Simulation summary

crystal, case, method, remark, quadrupole coupling C_Q of ¹⁷O [MHz]
low-density a-InGaZnO4 model with ρ = 5.53 g·cm⁻³, "O atom (bonded to 1 In, 1 Ga and 1 Zn; 3.40 Å from the defect) at interstitial H (charge +1; as a hydroxyl; nearest metals Zn at 2.3 Å, Zn at 2.4 Å, In at 2.5 Å, Ga at 2.7 Å and Ga at 3.4 Å)", HSE06 on r2SCAN geometries, such values missed their lab check; a learned potential made the glass, 6.02